Crystal  Case  Method  Remark  Segregation energy from substitutional solution in bulk ruthenium (negative when the solute is bound) [eV]
hcp Ru (11-21)[1-100] symmetric tilt grain boundary containing F  substituting for Ru on the boundary plane, one solute atom per 0.84 nm²  r2SCAN  this method missed its lab check  -0.91